Computed values

CN$_{3}$V$_{4}$ [P3m1]
functional: GGA-PBEsol
average DOS within approximately ±0.2 eV of the Fermi level: 0.745 states/eV per atom

In$_{3}$Ni [P6$_{3}$/mmc]
functional: WC
remark: doubtful
average DOS within approximately ±0.2 eV of the Fermi level: 0.452 states/eV per atom

AgCrTe$_{2}$ [R3m]
functional: GGA-PBEsol
average DOS within approximately ±0.2 eV of the Fermi level: 0.192 states/eV per atom
average band velocity magnitude at E$_{F}$: 2.882 10⁵ m/s
spin polarisation near the Fermi level: 74.73 %
max. atomic spin moment m$_{s}$: 3.028 μB

titanium nitride [Fm$\bar{3}$m], in the unit cell of ZrN
functional: GGA-PBEsol
average DOS within approximately ±0.2 eV of the Fermi level: 0.578 states/eV per atom
average band velocity magnitude at E$_{F}$: 5.535 10⁵ m/s

CsCl-type ruthenium monosilicide, (110) biaxial strain, ε = +1.5%
functional: r2SCAN meta-GGA
average DOS within approximately ±0.2 eV of the Fermi level: 0.111 states/eV per atom
strain energy: 7.128 meV per atom
average of the two in-plane principal stresses (tension taken as positive): 6.252 GPa

SSeW, isolated sheet, in the unit cell of PtSSe
functional: GGA-PBEsol
remark: doubtful
average DOS within approximately ±0.2 eV of the Fermi level: 0.440 states/eV per atom

GePb3C3Sn [Pmm2], -0.75% uniaxial strain along [100]
functional: LAK
average DOS within approximately ±0.2 eV of the Fermi level: 0.153 states/eV per atom

indium antimonide [P4/mmm]
functional: optB88-vdW
average DOS within approximately ±0.2 eV of the Fermi level: 0.577 states/eV per atom